DFT results

At the PET-OMat-S (machine-learned potential) level, Ni<sub>3</sub>Pt<sub>5</sub>GeSi<sub>7</sub> [Pm, No. 6] shows a formation enthalpy of -0.6 eV per atom.
According to HSE06, Al6P5As [Pmm2] has a calculated widest gap in the density of states around E<sub>F</sub> of 2.098 eV and a calculated energy gap between occupied and unoccupied states of 2.098 eV.
At the r²SCAN level, a neutral Si vacancy (next to 3 Si and 1 Sn) in SnSi<sub>3</sub> [R-3m, No. 166] (32-atom cell, Si-rich) (remark: doubtful: a label or description may not fit the structure that was computed) shows an E<sub>f</sub> of 1.1 eV.
At the PET-OMat-S (machine-learned potential) level, the (010) surface of PtPdSi2 [P21/m] (7.2 Å film) shows an E<sub>surf</sub> of 1.3 J m⁻².
At the PBEsol level, a (110)-oriented BN surface [F-43m, No. 216] (12.7 Å film) shows an E<sub>surf</sub> of 3.2 J m⁻².
At the PET-OMat-S (machine-learned potential) level, a freestanding sheet of InTe [P6<sub>3</sub>/mmc, No. 194] (1 layer) (remark: doubtful: it includes the strain energy of another functional's geometry) shows a formation enthalpy of -0.3 eV per atom.
According to LDA, a neutral Te vacancy (next to 3 Pb and 3 Sn) in PbCdSnTe3 [P3m1] (24-atom cell) has a mean density of states in a window of roughly ±0.4 eV centred on E<sub>F</sub> of 0.312 states/eV per atom.
At the PBEsol level, Li3Al2GaO6 [C2/m] shows a mean atomic volume of 8 A^3/atom.
At the LDA level, a (10-10)-oriented wurtzite InSb surface (3.9 Å film) shows an E<sub>surf</sub> of 0.4 J m⁻².
According to PBE, a (11-20)-oriented MoP surface [P-6m2, No. 187] (8.0 Å film) has a mean density of states in a window of roughly ±0.2 eV centred on E<sub>F</sub> of 0.884 states/eV per atom.
At the PBEsol level, a film, in (100) orientation, of InGaO<sub>3</sub> (about 13 Å thick (on the ordered crystal's own axes), with Gd for the outermost In) shows a largest atomic spin magnetic moment of 6.737 Bohr magnetons.
At the PBE+D3(BJ) level, Ba<sub>2</sub>SrSn<sub>3</sub>O<sub>9</sub> [P-3m1, No. 164] shows an electron effective mass m* of 0.12 m_0.
At the PBE level, a neutral N vacancy (site 3 of 8) in GeSi<sub>5</sub>N<sub>8</sub> [Pm, No. 6] (28-atom cell) shows a calculated energy gap between occupied and unoccupied states of 0.000 eV.
At the PET-OMat-S (machine-learned potential) level, a neutral Lu vacancy in xenotime-type LuAsO<sub>4</sub> (48-atom cell, from the pure elements) shows an E<sub>f</sub> of 15.9 eV.
According to r2SCAN+D3(BJ), a sheet of HfPt3S3Se5 [Pm] (2 layers) (remark: doubtful) has a CBM depth below vacuum of 4.9 eV.
At the HSE06 level, a (0001)-oriented corundum-type Rh<sub>2</sub>O<sub>3</sub> surface (9.4 Å film) shows a CBM depth below vacuum of 4.2 eV.
According to AM05, a (010)-oriented Mn<sub>2</sub>PAs surface [Pmc2<sub>1</sub>, No. 26] (11.8 Å film) has a mean density of states in a window of roughly ±0.2 eV centred on E<sub>F</sub> of 0.632 states/eV per atom, a spin polarisation near the Fermi level of -4.91 % and a largest atomic spin magnetic moment of 3.016 Bohr magnetons.
According to rigid-ion Morse (force field), a (001)-oriented B1 ZnO surface (19.2 Å film) has an E<sub>surf</sub> of 1.0 J m⁻².
According to HSE06@PBE, the (110) surface of HfSnO4 [I41md] (4.8 Å film) has a CBM depth below vacuum of 5.0 eV.
According to r2SCAN0, a neutral In vacancy (site 1 of 3) in In<sub>3</sub>AlN<sub>4</sub> [P3m1, No. 156] (32-atom cell) (remark: doubtful: a missing or small moment may come from starting with too little spin, or none) has a calculated widest gap in the density of states around E<sub>F</sub> of 1.902 eV, a calculated energy gap between occupied and unoccupied states of 1.902 eV, a total magnetization of the cell of 1 Bohr magnetons and a largest atomic spin magnetic moment of 0.599 Bohr magnetons.
At the r²SCAN level, Sn3SiGe8 [P31m] shows a crystal density of 5.238 g/cc, a mean nearest-neighbour distance of 2.509 Å, a cell length a of 7.176 Å, a unit-cell parameter c of 6.861 Å, a mean nearest-neighbour (NN) distance of germanium for a coordination number of 4 of 2.538 Å and a mean nearest-neighbour (NN) distance of silicon for a coordination number of 4 of 2.506 Å.
At the PET-OMAD-S+D3(BJ) (machine-learned potential) level, a freestanding sheet of ZrSSe [P3m1, No. 156] (2 layers) shows a cleavage energy of 0.8 J m⁻².
According to rev-vdW-DF2, a freestanding sheet of ε-GaTe [P-6m2, No. 187] (3 layers) has a cleavage energy of 0.2 J m⁻².
At the PBEsol level, a (11-20)-oriented K<sub>2</sub>Sn<sub>2</sub>CTe surface [P3m1, No. 156] (5.7 Å film) shows a mean density of states in a window of roughly ±0.2 eV centred on E<sub>F</sub> of 0.245 states/eV per atom.